Computed values

Formula	Space group	Case	Theory	Result
monoclinic YAu2Al2	C2/m	spin polarization neglected	r2SCAN	formation energy -0.64 eV per atom
Ba2SrPb2O7	Cmc21	-	DD-r2SCANH with spin-orbit coupling	excess of the least direct gap over the band gap by DD-r2SCANH 0.00 eV